Simulation summary

Q: What does DFT (PBE) give for Pb substituting for In in wurtzite InSb (P63mc) (25% Pb)?
A: The a-axis length is 4.723 angstrom, the c-axis lattice parameter is 7.925 angstrom, the ⟨d$_{NN}$⟩ (dopant site, 4-fold coordination) is 3.030 angstrom and the change in cell volume per atom is 4.801 %.

Q: What does DFT (PBE) give for Ga$_{2}$Al$_{2}$As$_{3}$Bi (Pm, no. 6)?
A: The a-axis length is 7.255 angstrom, the lattice constant b is 4.174 angstrom and the c-axis lattice parameter is 7.274 angstrom.